bcc Fe (Im-3m), (111) surface, 4.8 Å film / RPBE / density of electronic states g(E) within roughly 0.2 eV on either side of the Fermi level 1.367 states/eV per atom / spin polarization around the Fermi energy -11.19 % / highest spin moment of any atom 2.760 Bohr magnetons